Simulation summary

DFT (r2SCAN) gives the (1 0 1) face of SrAuZn3 in I4mm (outermost layer a half layer of Sr, subsurface Zn and Zn) a work function of 2.91 eV.
r2SCAN with HSE06 band edges predicts that N on O's site in Ba2TmNbO6 in Fm-3m (remark: further charges may be stable) has a number of singly occupied orbitals in the +3 charge state of 0.00, a number of singly occupied orbitals in the +2 charge state of 1, a number of singly occupied orbitals in the 0 charge state of 1 and a number of singly occupied orbitals in the -1 charge state of 0.00.
DFT (r2SCAN) gives the (1 0 0) face of potassium barium phosphate (KBaPO4) in Pnma (outermost layer Ba, subsurface O, from the bulk band edges) an E_vac − E_VBM of 4.24 eV.
r2SCAN+U on a learned potential's paths predicts that oxygen vacancy hopping in pyrochlore Mn2Sc2O7 (ion charge: -2, path: the easiest) has a migration energy barrier of 0.79 eV.
DFT (r2SCAN) predicts that the (0 1 1) face of ErRh3Si2 in Imma (outermost layer a half layer of Rh, subsurface Er) has a work function of 3.20 eV.
DFT (r2SCAN) gives the (0 0 1) face of thorium germanate (ThGeO4) in I4_1/a (outermost layer 2 O, subsurface ThGe, from the bulk band edges) an electron affinity (EA) of 2.50 eV.
DFT (r2SCAN) predicts that Ti5NbO12 in C2/m has a saturation magnetic polarisation J_s of 0.057 T and a spin polarization of the density of states at the Fermi level of 75 %.
r2SCAN+rVV10 predicts that the (0 0 1) face of SrSb2 in P2_1/m (outermost layer Sb, subsurface Sr) has an average surface stress (f_xx + f_yy)/2 (positive in tension) of -1.6 N/m.
DFT (r2SCAN) predicts that the (1 1 0) face of Zr6ZnSn in Pm-3 (outermost layer a half layer of ZnSn, subsurface 2 Zr) has a shift of the outer Zn atoms toward the vacuum, relative to the slab midplane of -0.40 Å and a shift of the outer Sn atoms toward the vacuum, relative to the slab midplane of -0.09 Å.
DFT (r2SCAN) gives the (1 0 0) face of CaLaPdZn in Amm2 (outermost layer CaPd, subsurface LaZn) a work function of 2.99 eV.
DFT (r2SCAN) gives the (001) surface of Pd5Se in C2/m (ending in half a plane of Se over Pd) a shift of the outer Se atoms toward the vacuum, relative to the slab midplane of -0.47 Å.
DFT (r2SCAN) gives the (100) surface of Gd2SiO5 in P21/c (ending in O over Gd, O and SiO) a site-projected magnetic moment of the outermost Gd atoms of 6.81 Bohr magnetons.